Simulation summary

[rMS-RPBEl] tetragonal Au₂GaSb (space group No. 122) (remark: doubtful: it includes the strain energy of another functional's geometry): heat of formation = -0.1 eV atom⁻¹
[r2SCAN meta-GGA] cubic BaAgSi (space group No. 198): heat of formation = -0.4 eV atom⁻¹
[GAM] monoclinic RuRh₂Co₂Al₅ (space group No. 8) (remark: doubtful: it includes the strain energy of another functional's geometry): heat of formation = -0.8 eV atom⁻¹
[mBEEF] trigonal K₂Pb₂Ge₂O₇ (space group No. 147): heat of formation = -1.8 eV atom⁻¹
[r2SCAN meta-GGA] monoclinic Sn₃Bi₆Sb₂As (space group No. 12): heat of formation = 0.1 eV atom⁻¹
[DFT (PBEsol)] rhombohedral Ir₄Bi₃SbSe₄ (space group No. 146): heat of formation = -0.3 eV atom⁻¹
[optB88-vdW] triclinic ordered Zr₀.₅Ti₀.₅SnS₂Se₂ (space group No. 2) (remark: doubtful: it includes the strain energy of another functional's geometry): heat of formation = -0.9 eV atom⁻¹
[r²SCAN+D4] trigonal SrCuO₆I (space group No. 149) (remark: doubtful: it includes the strain energy of another functional's geometry): heat of formation = -1.3 eV atom⁻¹
[r2SCAN meta-GGA] monoclinic ordered PbS₀.₂₅Se₀.₅Te₀.₂₅ (space group No. 12): heat of formation = -0.6 eV atom⁻¹
[PET-OMAD-S (machine-learned potential)] trigonal LiYCu₂P₂ (space group No. 164): heat of formation = -0.9 eV atom⁻¹
[DFT (PBEsol)] orthorhombic La₂Au₄Ag₃ (space group No. 69): heat of formation = -0.5 eV atom⁻¹
[DFT-LDA] ZnSnSbBi (space group R3m) (remark: doubtful: it includes the strain energy of another functional's geometry): heat of formation = 0.1 eV atom⁻¹
[MACE-MPA-0 (machine-learned potential)] monoclinic In₃Al₄P₂As₅ (space group No. 8): heat of formation = -0.4 eV atom⁻¹
[DFT-LDA] rhombohedral ordered CaPtSi₀.₇₅Ge₀.₂₅ (space group No. 146) (remark: doubtful: it includes the strain energy of another functional's geometry): heat of formation = -1.0 eV atom⁻¹
[PET-OMat-S+D3(BJ) (machine-learned potential)] orthorhombic SrScAgSe₃ (space group No. 63): heat of formation = -1.4 eV atom⁻¹
[LAK] rhombohedral GeSi₁₃ (space group No. 160) (remark: doubtful: it includes the strain energy of another functional's geometry): heat of formation = 0.0 eV atom⁻¹